Formula	Space group	Case	Method	Remark	Result
BaTa2O6	P-31m	(0001) surface	band alignment in G0W0 (on r2SCAN's bands)	about 2.6 eV more on a face of like energy	E_vac − E_VBM (G0W0, lowest-energy surface) 5.85 eV; electron affinity χ of the lowest-energy surface from G_0W_0 -0.79 eV
Ru2SeS3	P21, No. 4	-	DFT-HSE06	-	calculated band gap 1.5 eV
BiIn15Te8Se16	P1, No. 1	spin-unpolarized	HSEsol	-	V/N 34 Å^3/atom
Ta4C2N	R-3m	dilute Pd solute	DFT-r2SCAN	-	enthalpy of dissolution per Pd atom 1.62 eV; E_sol(Pd) at the solubility limit 2.05 eV; volume change per Pd solute atom -0.5 Å^3
intermetallic TiCu3Al2	P-3m1, No. 164	-	DFT-r2SCAN	-	average vacancy-set energy 0.89 eV
MgZn2N2 (magnesium zinc nitride)	P-3m1, No. 164	-	DFT-r2SCAN	-	ΔH_f -0.3 eV atom⁻¹
LaYO2 (lanthanum yttrium oxide)	R-3m, No. 166	(02-21) slab	DFT-r2SCAN	-	surface energy σ 0.8 J/m²
TlAc4Te3	I4/mmm	(100) surface	r2SCAN+rVV10	-	surface energy σ 0.6 J/m²